DFT results

With GGA-PBEsol, we obtain for Ba2Sr2Cd4Si3Ge (I4mm) a C33 of 68.84 GPa, a C44 of 24.80 GPa, a νH of 0.237, a vL (polycrystal) of 3.785 km/s, a polycrystalline transverse sound velocity of 2.223 km/s and a Debye temperature (elastic) of 246.9 K. Calculations on trigonal K3Ta2BiO9 (P-3m1) with HISS yield a C33 of 337.3 GPa, a C44 of 151.0 GPa, a νH of 0.237, a vL (polycrystal) of 7.201 km/s, a polycrystalline transverse sound velocity of 4.230 km/s and a Debye temperature (elastic) of 595.3 K. With GGA-PBEsol, we obtain for Hf2RuN3 (I4/mmm) a C33 of 493.0 GPa, a C44 of 36.02 GPa, a free-carrier plasma energy averaged over all directions of 5.481 eV, a free-carrier plasma energy in the ab plane of 6.544 eV, a free-carrier plasma energy in the c direction of 2.115 eV and a ρ0λ averaged over transport directions of 12.42 10⁻¹⁶ Ω m². Calculations on hexagonal WSnS2Se2 (P-6m2) with rVV10 yield a C33 of 50.81 GPa, a C44 of 2.50 GPa and a νH of 0.373. Calculations on SrFeCoP2 (I-4m2) with r²SCAN yield a C33 of 123.2 GPa, a C44 of 48.63 GPa, a νH of 0.239, a vL (polycrystal) of 5.942 km/s, a polycrystalline transverse sound velocity of 3.479 km/s and a Debye temperature (elastic) of 452.8 K. Calculations on epsilon-Fe2N-type V2C with GGA-PBEsol yield a C33 of 460.4 GPa, a C44 of 141.4 GPa, a νH of 0.278, a vL (polycrystal) of 8.709 km/s, a polycrystalline transverse sound velocity of 4.831 km/s and a Debye temperature (elastic) of 728.9 K. In experiments on V2C (phase not stated), the Debye temperature is 490 K (calorimetric, low-temperature specific heat). With GGA-PBEsol, we obtain for tetragonal NaAcPb2S4 (I4/mmm) a C33 of 105.2 GPa, a C44 of 15.48 GPa, a νH of 0.283, a vL (polycrystal) of 3.790 km/s, a polycrystalline transverse sound velocity of 2.085 km/s and a Debye temperature (elastic) of 233.7 K. Calculations on rhombohedral Ag5Sn (R32) with GGA-PBEsol yield a C33 of 169.8 GPa, a C44 of 29.34 GPa, a free-carrier plasma energy averaged over all directions of 6.260 eV, a free-carrier plasma energy in the ab plane of 6.250 eV, a free-carrier plasma energy in the c direction of 6.280 eV and a ρ0λ averaged over transport directions of 12.81 10⁻¹⁶ Ω m². With HSEsol, we obtain for YScSi (P4/nmm) a C33 of 203.8 GPa, a C44 of 59.71 GPa, a νH of 0.204, a vL (polycrystal) of 6.475 km/s, a polycrystalline transverse sound velocity of 3.947 km/s and a Debye temperature (elastic) of 461.4 K. Calculations on tetragonal HgCd2S2Se (I-4m2) with LDA yield a C33 of 76.29 GPa, a C44 of 24.21 GPa, a νH of 0.383, a vL (polycrystal) of 3.735 km/s, a polycrystalline transverse sound velocity of 1.628 km/s and a Debye temperature (elastic) of 186.9 K. With r²SCAN, we obtain for Ta4W3 (I4/mmm) a C33 of 357.1 GPa, a C44 of 58.09 GPa, a νH of 0.378, a vL (polycrystal) of 4.337 km/s, a polycrystalline transverse sound velocity of 1.921 km/s and a Debye temperature (elastic) of 251.1 K. With GGA-PBEsol, we obtain for tetragonal LaNiAl3 (I4mm) a C33 of 142.2 GPa, a C44 of 53.66 GPa, a free-carrier plasma energy averaged over all directions of 4.277 eV, a free-carrier plasma energy in the ab plane of 4.395 eV, a free-carrier plasma energy in the c direction of 4.032 eV and a ρ0λ averaged over transport directions of 13.66 10⁻¹⁶ Ω m². Calculations on tetragonal Ca2RhAgN (P4/mmm) with HSE06 yield a C33 of 316.9 GPa, a C44 of 32.48 GPa, a νH of 0.268, a vL (polycrystal) of 5.091 km/s, a polycrystalline transverse sound velocity of 2.869 km/s and a Debye temperature (elastic) of 353.8 K. Calculations on hexagonal ordered TaAs0.4P0.6 (P-6m2) with GGA-PBEsol yield a C33 of 420.6 GPa, a C44 of 206.9 GPa, a νH of 0.242, a vL (polycrystal) of 5.616 km/s, a polycrystalline transverse sound velocity of 3.278 km/s and a Debye temperature (elastic) of 429.0 K. Calculations on rhombohedral ZnAlBiTe (R3m) with GGA-PBEsol yield a C33 of 88.13 GPa, a C44 of 20.44 GPa, a νH of 0.282, a vL (polycrystal) of 3.588 km/s, a polycrystalline transverse sound velocity of 1.978 km/s and a Debye temperature (elastic) of 211.2 K. Calculations on trigonal SnGeSiO6 (P312) with HSE06 yield a C33 of 375.7 GPa, a C44 of 149.7 GPa, a νH of 0.258, a vL (polycrystal) of 8.562 km/s, a polycrystalline transverse sound velocity of 4.892 km/s and a Debye temperature (elastic) of 762.9 K. Calculations on tetragonal La2P (I4_1/amd) with GGA-PBEsol yield a C33 of 60.45 GPa, a C44 of 15.87 GPa, a free-carrier plasma energy averaged over all directions of 3.499 eV, a free-carrier plasma energy in the ab plane of 3.553 eV, a free-carrier plasma energy in the c direction of 3.390 eV and a ρ0λ averaged over transport directions of 15.60 10⁻¹⁶ Ω m². Calculations on tetragonal V2Pt3Zn (P4/mmm) with LDA yield a C33 of 386.7 GPa, a C44 of 144.6 GPa, a νH of 0.289, a vL (polycrystal) of 5.335 km/s, a polycrystalline transverse sound velocity of 2.904 km/s and a Debye temperature (elastic) of 404.6 K. With GGA-PBEsol, we obtain for rhombohedral LiInO2 (R-3m) a C33 of 143.6 GPa, a C44 of 32.14 GPa, a νH of 0.299, a vL (polycrystal) of 5.304 km/s, a polycrystalline transverse sound velocity of 2.839 km/s and a Debye temperature (elastic) of 426.0 K. Calculations on rhombohedral CaAg4Sb2 (R-3m) with GGA-PBEsol yield a C33 of 81.49 GPa, a C44 of 13.69 GPa, a νH of 0.382, a vL (polycrystal) of 3.311 km/s, a polycrystalline transverse sound velocity of 1.446 km/s and a Debye temperature (elastic) of 175.4 K. Calculations on BaAu3Ga2 (P6/mmm) with HSE06 yield a C33 of 92.00 GPa, a C44 of 25.34 GPa, a νH of 0.417, a vL (polycrystal) of 2.727 km/s, a polycrystalline transverse sound velocity of 1.031 km/s and a Debye temperature (elastic) of 124.6 K. Calculations on tetragonal YPt4CuGa2 (P4/mmm) with GGA-PBEsol yield a C33 of 254.2 GPa, a C44 of 53.52 GPa, a νH of 0.357, a vL (polycrystal) of 4.215 km/s, a polycrystalline transverse sound velocity of 1.989 km/s and a Debye temperature (elastic) of 267.5 K. With GGA-PBEsol, we obtain for tetragonal Mg6AgZn (I4/mmm) a C33 of 44.04 GPa, a C44 of 33.79 GPa, a νH of 0.342, a vL (polycrystal) of 4.475 km/s, a polycrystalline transverse sound velocity of 2.195 km/s and a Debye temperature (elastic) of 270.1 K. Calculations on rhombohedral KCa2InCl6 (R3) with GGA-PBEsol yield a C33 of 25.85 GPa, a C44 of 12.21 GPa, a νH of 0.334, a vL (polycrystal) of 3.805 km/s, a polycrystalline transverse sound velocity of 1.900 km/s and a Debye temperature (elastic) of 206.8 K. Calculations on CaMg2P2O8 (P-3) with GGA-PBEsol yield a C33 of 127.4 GPa, a C44 of 26.76 GPa, a νH of 0.344, a vL (polycrystal) of 6.976 km/s, a polycrystalline transverse sound velocity of 3.406 km/s and a Debye temperature (elastic) of 479.6 K. With GGA-PBEsol, we obtain for tetragonal Ti5MoAu2 (P-4m2) a C33 of 333.0 GPa, a C44 of 68.27 GPa, a νH of 0.292, a vL (polycrystal) of 5.433 km/s, a polycrystalline transverse sound velocity of 2.945 km/s and a Debye temperature (elastic) of 389.3 K. Calculations on trigonal Ta3Zr2CN4 (P3m1) with GGA-PBEsol yield a C33 of 750.9 GPa, a C44 of 130.5 GPa, a νH of 0.249, a vL (polycrystal) of 6.730 km/s, a polycrystalline transverse sound velocity of 3.889 km/s and a Debye temperature (elastic) of 573.0 K. Calculations on rhombohedral YSc3GaN5 (R3m) with GGA-PBEsol yield a C33 of 405.2 GPa, a C44 of 103.2 GPa, a νH of 0.262, a vL (polycrystal) of 8.193 km/s, a polycrystalline transverse sound velocity of 4.652 km/s and a Debye temperature (elastic) of 684.2 K. With GGA-PBEsol, we obtain for tetragonal MoSi2C3 (I-4m2) a C33 of 372.6 GPa, a C44 of 85.36 GPa, a νH of 0.327, a vL (polycrystal) of 8.471 km/s, a polycrystalline transverse sound velocity of 4.297 km/s and a Debye temperature (elastic) of 641.2 K. Calculations on rhombohedral RbLi2Sb (R3m) with GGA-PBEsol yield a C33 of 33.93 GPa, a C44 of 0.75 GPa and a νH of 0.306. Calculations on tetragonal LaRhGa6 (P4/mmm) with GGA-PBEsol yield a C33 of 146.2 GPa, a C44 of 40.62 GPa, a νH of 0.310, a vL (polycrystal) of 4.471 km/s, a polycrystalline transverse sound velocity of 2.347 km/s and a Debye temperature (elastic) of 296.2 K. Calculations on Ir3S8 (R-3) with GGA-PBEsol yield a C33 of 191.3 GPa, a C44 of 100.9 GPa, a νH of 0.218, a vL (polycrystal) of 5.491 km/s, a polycrystalline transverse sound velocity of 3.296 km/s and a Debye temperature (elastic) of 428.8 K.